Simulation summary

InGaZnO4 in P2/m, W on In's site next to interstitial F, Ga and Zn ordered in rows, charge +1, spin 1/2, on the In site with 6 O at a mean 2.19 Å, about Cs symmetry; PBEsol on HSE06 geometries (remark: sensitive to the k-mesh); spin population summed over all F atoms: 0.00 electrons; spin population summed over all Ga atoms: 0.01 electrons; spin population summed over all In atoms: 0.08 electrons; spin population summed over all O atoms: 0.27 electrons; spin population summed over all W atoms: 0.64 electrons; spin population summed over all Zn atoms: 0.01 electrons
near-interface V_As in a pseudomorphic Al0.25Ga0.75As/GaAs(001) heterostructure, 0.7 Å deep in GaAs, measured from interface 1, 4-fold coordinated by Ga; hybrid DFT (HSE06) (remark: one site in one model; shallow levels aren't counted; the defect moves or rebonds away from this site); stable charge state at the VBM of GaAs: 1 e; charge state with the lowest formation energy for EF at the CBM of GaAs: -3 e
dissociation of adsorbed Ni(PF3)4 into adsorbed Ni(PF3)3 and PF3 on the Al-terminated Ni2Al3(10-11) surface; harmonic transition-state theory on r2SCAN+rVV10//rev-vdW-DF2 (remark: the same calculation in rev-vdW-DF2 missed its lab check on barriers; an adsorbate has partly split; only an estimate, as no saddle converged); base-10 logarithm of the per-site reverse rate constant in s⁻¹ at 300 °C and unit coverages: -15.6
β-Si3N4(0001) with 6.0 NH2 and 6.0 NH per nm², reaction N-SiH2(NEt2)* + NH2 → N-SiH2(NEtCHMe)* + NH3 (hydrogen abstraction by a radical; following N-H* + SiH2(NEt2)2 → N-SiH2(NEt2)* + HNEt2; the grafted Si is bonded to one NH of the surface), 1.50 nm² cell; r2SCAN+rVV10; post-reaction HOMO level of the slab relative to E_vac (any gaseous by-product removed): -3.14 eV; slab LUMO energy relative to vacuum after the reaction step (any gaseous product removed): -0.94 eV; shift in the cell's dipole toward the vacuum after the step and purge of any gaseous product, referenced to the pre-step surface: -0.14 e Å
bare (110) surface of rutile GeO2, etch step *Ge + *OH + HBr(g) → *Ge-Br + H2O(g) (HBr turning OH into H2O; once the site has reacted with 1 HBr), simulation box with 1.07 nm² in-plane area; transition-state theory on HSE06-D3(BJ)//r2SCAN+rVV10 (remark: not checked against measurements; sensitive to the slab's thickness; the products lie above the transition state); log10 of the rate constant in s⁻¹ for reaction from the adsorbed state at 25 °C: 11.3; log10 of the rate constant in s⁻¹ for reaction from the adsorbed state at 250 °C: 11.5; log10 of the rate constant in s⁻¹ for reaction from the adsorbed state at 600 °C: 11.6
ferroelectric Pca2_1 Hf0.5Zr0.5O2(001) film sandwiched between Ti-terminated TiN(111) electrodes under short-circuit conditions, 8 cation planes thick, ordered alloy, rock-salt TiN strained to fit the film, abrupt single-domain model, polarization counted from cubic fluorite, polarized from bottom to top, with one added O atom between cation planes 7 and 8 from the bottom, one per 79 Å², neutral cell, planes counted from the interface that the polarization points away from; r2SCAN+rVV10 (remark: not checked against measurements; the added atom left the layer that it was put in; the film became distorted at an interface); N(EF) in cation plane 1: 0.23 per eV per cation; N(EF) in cation plane 2: 0.013 per eV per cation; N(EF) in cation plane 3: 0.0018 per eV per cation; N(EF) in cation plane 4: 0.00029 per eV per cation; N(EF) in cation plane 5: 0.0011 per eV per cation; N(EF) in cation plane 6: 0.013 per eV per cation
clean (110) surface of molybdenum, Co atom (bonded to 3 C and N, and to 3 Mo of the surface) of intact adsorbed Co(CO)3(NO), surface coverage 0.89 nm⁻²; RPBE ΔSCF on r2SCAN+rVV10 geometries (remark: its lab check passed, but had no case like this; its calibration, in a metal, may not carry over; less sure for a transition metal in a compound); Co 2p3/2 core-level binding energy relative to EF (calibrated against one experimental peak): 779.26 eV
atomic H adsorbed on Rh(211) precovered with 2.2 (MeCp) per nm², 1.78 nm² cell; rev-vdW-DF2; smallest bond length between H of the adsorbate and Rh of the surface: 1.75 Å
borosilicate glass with four B to 15 Si (modelled as Si30B8O72), reaction B-O + H2 → B-H + H-O of one molecule with one B-O bond, at one 1.37 Å bond picked as typical, with the attacked B bonded to 3 O, and the leaving O to 1 B and 1 Si at an angle of 118° to the bond; r2SCAN on r2SCAN+rVV10 geometries (remark: the same calculation in r2SCAN+rVV10 missed its lab check on reaction energies; the glass is a bond-switching model; the attacked bond doesn't fully break); reaction energy relative to the gas-phase molecule and the pristine glass (negative = exothermic): 1.09 eV
gas-phase ligand-exchange reaction HfHF3 + SiH4 → HfH2F2 + SiH3F; r2SCAN-D4//ωB97X-D3(BJ) (remark: not checked against measurements; the saddle lies below the separated products); activation enthalpy ΔH‡ at 298 K for the singlet pathway from isolated reactants: 90.2 kJ/mol
silicon dangling bond back-bonded to three N atoms with an S atom added, near the interface of Si3N4 on the polar faces of GaN, 1.0 Å into amorphous Si3N4 from interface 2 (N face, (000-1), of GaN); DFT (r2SCAN) (remark: one site in one model; the site was built around H, so may be tight; a lower structure may be missing; not checked against measurements); binding energy of S relative to a free S atom (positive if bound), charge state 0 before and after binding: 3.31 eV
the aqueous cleavage of the Si-Si bond of Si(SiH3)3-SiH3 (a cluster model of silicon) by water (helped by NH3), 3 further explicit waters, etchant at 1 mol/L, associative path; PBE0-D3(BJ)/SMD//B3LYP-D4 (remark: this method missed its lab check; in ωB97M-V/SMD it lies below a neighboring minimum, so is no barrier from that side); relative Gibbs energy of the third transition state (hydrogen transfer, 25 °C, separated reactants = 0): 90.2 kJ/mol
amorphous InGaZnO_x (In/Ga/Zn molar ratio 1/2/1), O atom (bonded to 2 Ga and 1 Zn; 3.34 Å from the defect) at interstitial H (charge -1; as a hydroxyl; nearest metals Zn at 2.5 Å, Ga at 2.5 Å, Ga at 2.6 Å, Zn at 2.9 Å and Ga at 3.1 Å); HSE06 on r2SCAN geometries (remark: such values missed their lab check; a learned potential made the glass; it may ionize in a larger cell; metals trap two of the electrons, and in HSE06 such forms are almost never as stable as charge +1; includes a lasting rearrangement of the glass); oxygen-17 quadrupolar coupling C_Q: 5.06 MHz
(111) face of bare aluminum, ordered monolayer of the carboxylic acid C7H6O2 (R-COOH → RCOO* + ½ H2, R = phenyl), 4.15 molecules per square nanometre, with 2 in the computational cell; rev-vdW-DF2 (remark: this kind of calculation missed its lab check; such tilts were far too large); average angle between the molecular tails and the surface normal: 7.5 degrees
reaction Ir(MeCp)(cod)* → Ir(MeCp)* + cod* on Ir(111) precovered with 5.6 NH per nm², 1.61 nm² cell, cod: 1,5-cyclooctadiene; rev-vdW-DF2 (remark: this method missed its lab check on clean surfaces' barriers; the layer has a lower arrangement that the search missed; the search may have missed a lower arrangement of the layer; the path may rise further; only an estimate, as no saddle converged); barrier height from the adsorbed reactant to the transition state: 2.29 eV; transition-state energy referenced to the vapour-phase reactant: 1.21 eV
Si2H6* → SiH3SiH2* + H* on the Si-terminated Mo3Si(110) surface with 3.7 N(CH3)2/nm² preadsorbed, slab area 1.35 × 10⁻¹⁴ cm² per cell; rev-vdW-DF2 (remark: this method missed its lab check on clean surfaces' barriers; the saddle has no imaginary mode on a rigid slab; the layer rearranges into a higher form than its reference, and a lower one may exist; the search may have missed a lower arrangement of the layer); transition-state energy referenced to the vapour-phase reactant: -1.27 eV; TS energy shift, covered minus clean surface, gas-referenced: 0.12 eV
gallium phosphide, Os_Ga defect, charge 0, spin 1/2, about C3v symmetry, nucleus: P with 4 Ga at 2.36 Å, 5.88 Å from the atom with the most spin, mean of 3 alike; r2SCAN on HSE06 geometries (remark: the isotropic part lacks core polarization); isotropic component of the phosphorus-31 hyperfine tensor: 47.9 MHz; anisotropic part of the ³¹P hyperfine tensor, (A∥ − a_iso)/2: 3.50 MHz
triniobium aluminide in Pm-3n, no. 223, free-standing 0.42 nm diameter [100] nanowire, wire stoichiometry AlNb3, 4 atoms in the 1D unit cell; DFT (r2SCAN) (remark: this method missed its lab check on elements' work functions; counted from a Fermi level inside its gap); work function Φ: 3.81 eV
a-InZnO (In:Zn = 1:3), O atom (bonded to 3 In and 1 Zn; 3.76 Å from the defect) at an O vacancy holding one H (charge -1; as H on metal; the missing O was bonded to 1 In and 3 Zn; nearest metals Zn at 1.3 Å, In at 2.0 Å, Zn at 2.1 Å, Zn at 2.3 Å and Zn at 3.1 Å); DFT (r2SCAN) (remark: such values missed their lab check; a learned potential made the glass; it may ionize in a larger cell; metals trap two of the electrons, and in HSE06 such forms are almost never as stable as charge +1); oxygen-17 quadrupolar coupling C_Q: 1.72 MHz; quadrupolar asymmetry: 0.69
gaseous Bi(NH2)2, name: diamidobismuth; binary-encounter-Bethe (BEB) theory on G0W0 levels//ωB97X-D3(BJ) (remark: not checked against measurements); electron energy at the peak of the ionisation cross section: 64 eV
amorphous Ga-Zn oxide (Ga:Zn = 2:1), Ga atom (bonded to 4 O; 3.66 Å from the defect) at an O vacancy (charge +2; the missing O was bonded to 3 Ga; nearest metals Ga at 2.7 Å, Ga at 2.7 Å, Ga at 3.3 Å, Zn at 3.3 Å and Ga at 3.3 Å); HSE06 on r2SCAN geometries (remark: such values missed their lab check; a learned potential made the glass; the sign means little, as η is near 1); ⁷¹Ga quadrupole coupling C_Q (eQV_zz/h): -15.1 MHz
tungsten carbide in P-6m2, no. 187, In_C defect; DFT (r2SCAN) (remark: not checked against measurements); In impurity formation energy, referenced to bulk In and diamond: 11.09 eV
a-GaZnO (Ga:Zn = 5:1), O atom (bonded to 3 Ga; 2.87 Å from the defect) at an O vacancy (charge 0; the missing O was bonded to 2 Ga and 1 Zn; nearest metals Ga at 1.6 Å, Ga at 1.6 Å, Zn at 2.3 Å, Ga at 2.9 Å and Ga at 3.2 Å); HSE06 on r2SCAN geometries (remark: such values missed their lab check; a learned potential made the glass); oxygen-17 quadrupolar coupling C_Q: 6.38 MHz
hydroxylated anatase TiO2(001) at a terminal OH coverage of 4.7 nm⁻², C atom (in C2H4O; bonded to H, O and C, and to O of the surface) of reacted MeCHO (turned into C2H5O2 (with OH from the slab, on Ti)), surface coverage 0.78 nm⁻²; HSE06 ΔSCF on r2SCAN+rVV10 geometries (remark: the real surface's full reconstruction is left out; other products may be lower); binding energy Eb of the carbon 1s level with respect to the vacuum level of the surface without adsorbates (calibrated to one measured line): 293.25 eV
ligand-transfer intermediate in the gas-phase reaction Ga(C2H5)3 + Ga(CH3)3 → Ga(C2H5)2(CH3) + Ga(C2H5)(CH3)2, singlet, containing both reactant and product bonds, off the reaction pathway; PBE0-D3(BJ)//ωB97X-D3(BJ) (remark: not checked against measurements); enthalpy change from the free reactants at 298 K: -26.5 kJ/mol
[La(H3SiO4)(OH)(H2O)6]+ in water, square antiprismatic, singlet, ligand bound by 1 O, protonated at O ×3; ligand, in any protonation state: silicate; B3LYP-D4/C-PCM with no outer waters; maximum harmonic vibrational wavenumber: 3841 cm-1
low quartz (silica), Zr_Si-N_O associate, charge +2, spin 1/2, about C1 symmetry, nucleus: O with 2 Si at 1.58 to 1.61 Å, 3.45 Å from the atom with the most spin; DD-PBE0 on HSE06 geometries; ¹⁷O isotropic hyperfine coupling constant: -2.05 MHz; electron–nuclear dipolar coupling constant T for ¹⁷O (A∥ = A_iso + 2T): -2.01 MHz; eQV_zz/h at the ¹⁷O nucleus: -5.33 MHz; N↑ − N↓ in the atom's Voronoi cell: 0.009 electrons
the aqueous cleavage of the Si-Sb bond of Si(OH)3-SbH2 (a cluster model of antimony-doped silicon) by OH⁻, 3 further explicit waters, etchant at 1 mol/L, associative path; LC-ωPBE-D3(BJ)/SMD//B3LYP-D4 (remark: this method missed its lab check); ΔGRC relative to isolated reactants (T = 25 °C): -10.1 kJ/mol; Gibbs energy of activation Δ‡G for TS1 measured from the isolated reactants (formation of the Si-O bond, 25 °C): 44.3 kJ/mol; Gibbs energy change from the separated reactants to the first intermediate (adduct) at 25 °C: 8.1 kJ/mol; G_rel of intermediate 2 after bond scission and attachment of a new group to the center (25 °C, reference: separated reactants): -57.3 kJ/mol; relative Gibbs energy of the third transition state (hydrogen transfer, 25 °C, separated reactants = 0): -20.9 kJ/mol; Gibbs free energy change from the separated reactants to the product complex at 25 °C: -83.2 kJ/mol
amorphous Ga-Zn oxide (Ga:Zn = 1:1), O atom (bonded to 1 Ga and 3 Zn at 1.87 to 2.12 Å), defect-free, quenched sample 8; DFT (r2SCAN) (remark: such values missed their lab check; a learned potential made the glass); oxygen-17 quadrupolar coupling C_Q: 2.43 MHz; quadrupolar asymmetry: 0.66
α-alumina in R-3c, no. 167, Ag_Al defect, charge +1, spin 1/2, about C1 symmetry, nucleus: Al with 6 O at 1.82 to 1.99 Å, 2.85 Å from the atom with the most spin; PBEsol on HSE06 geometries; quadrupole coupling constant CQ(²⁷Al): -2.16 MHz; N↑ − N↓ in the atom's Voronoi cell: -0.002 electrons
A-type lanthanum oxide, F_O-Al_La associate, charge 0, spin 1/2, on the O site with 6 La at a mean 2.73 Å, about C1 symmetry, nucleus: La with 7 O at 2.41 to 2.97 Å, 3.76 Å from the atom with the most spin; PBEsol on HSE06 geometries (remark: the cell is far too small for this state); N↑ − N↓ in the atom's Voronoi cell: 0.107 electrons
CH3CHNCH3 surface species on a NiAl(100) slab with aluminum termination; optB88-vdW//rev-vdW-DF2 (remark: the same calculation in rev-vdW-DF2 missed its lab check on binding energies); Gibbs adsorption energy within the harmonic approximation at 200 °C and 10 Pa: -1.16 eV; Gibbs adsorption energy within the harmonic approximation at 300 °C and 10 Pa: -0.87 eV; Gibbs adsorption energy within the harmonic approximation at 400 °C and 10 Pa: -0.59 eV